a bilayer of ZrSSe (S-Zr-Se from the bottom) on PtSe2 in AbC BaC stacking, sites lettered from the bottom, anions in capitals, strained to a common lattice
functional: HSE06 on r2SCAN+rVV10 geometries
remark: not checked against measurements
valence band maximum at the Γ point with respect to the top-surface vacuum level: -6.156 eV
fraction of the VBM state localized on layer 1 from the bottom: 98 %
fraction of the VBM state localized on layer 2 from the bottom: 2 %
conduction band edge at M with respect to the vacuum level above the slab: -5.061 eV
CBM weight on layer 1 from the bottom: 1 %
CBM weight on layer 2 from the bottom: 99 %

a bilayer of GaSe-type Ga2SSe (S-Ga-Ga-Se from the bottom) on GaSe-type Ga2SSe (Se-Ga-Ga-S from the bottom) in AbbA CbbC stacking, sites lettered from the bottom, anions in capitals
functional: HSE06 on r2SCAN+rVV10 geometries
remark: not checked against measurements
VBM energy at 0.14 of the way from Γ to K, with the vacuum level above the slab set to zero: -6.128 eV
fraction of the VBM state localized on layer 1 from the bottom: 50 %
fraction of the VBM state localized on layer 2 from the bottom: 50 %
conduction band edge at M with respect to the vacuum level above the slab: -3.467 eV
CBM weight on layer 1 from the bottom: 50 %
CBM weight on layer 2 from the bottom: 50 %

6-layer WSe2 with the layer registry AbA/BcB/CaC/BcB/AbA/BcB, stacking sequence read from the bottom up, capital letters denote anions
functional: DFT-LDA
remark: not checked against measurements
VB edge position relative to E_vac on the upper side: -5.040 eV
conduction-band minimum (CBM) measured from the upper-surface vacuum level: -4.100 eV

1L-SnS2 on polar 1L-Al2Se3 (α-In2Se3 type), 1×1/1×1 stack, matching strain applied to the polar layer, its 6-fold side facing SnS2 and its polarization P pointing away
functional: HSE06 on r2SCAN+rVV10 geometries
remark: not checked against measurements
VBM vs. upper vacuum level (at 0.17 of Γ→M): -6.923 eV
fraction of the VBM state localized on layer 1 from the bottom: 100 %
fraction of the VBM state localized on layer 2 from the bottom: 0.00 %
conduction band edge at M with respect to the vacuum level above the slab: -4.965 eV
CBM weight on layer 1 from the bottom: 8 %
CBM weight on layer 2 from the bottom: 92 %

bilayer of α-In2Se3-type In2Te3 (fourfold side up) on α-In2Se3-type In2Te3 (fourfold side down) in AbBcA CaBbC stacking, stacking sequence read from the bottom up, capital letters denote anions
functional: optB86b-vdW
remark: not checked against measurements; a layer's own planes slip at some shifts, so it may keep its form only by symmetry
VB edge position relative to E_vac on the upper side: -4.690 eV
conduction-band minimum (CBM) measured from the upper-surface vacuum level: -4.319 eV

an SnS-type monolayer of Si2SSe (Si and S above, Si and Se below), relaxed from a polar start
functional: HSE06 on r2SCAN+rVV10 geometries
remark: not checked against measurements; another form is lower than the polar one
valence band maximum at the Γ point with respect to the top-surface vacuum level: -5.681 eV
conduction band minimum at Y relative to the top vacuum level: -3.705 eV

a bilayer of WSiGeN4 (N-Si-N-W-N-Ge-N from the bottom) on MoSi2N4 in AbBcBbA BcCaCcB stacking, sites lettered from the bottom, anions in capitals, strained to a common lattice
functional: HSE06 on r2SCAN+rVV10 geometries
remark: not checked against measurements
valence band maximum at the Γ point with respect to the top-surface vacuum level: -5.994 eV
fraction of the VBM state localized on layer 1 from the bottom: 4 %
fraction of the VBM state localized on layer 2 from the bottom: 96 %
conduction band minimum at K relative to the top vacuum level: -4.043 eV
CBM weight on layer 1 from the bottom: 100 %
CBM weight on layer 2 from the bottom: 0.00 %

antiparallel bilayer of Bi2Te3 in AbCaB CbAcB stacking, stacking sequence read from the bottom up, capital letters denote anions
functional: optB86b-vdW
remark: not checked against measurements
VB edge position relative to E_vac on the upper side: -5.169 eV
conduction-band minimum (CBM) measured from the upper-surface vacuum level: -4.504 eV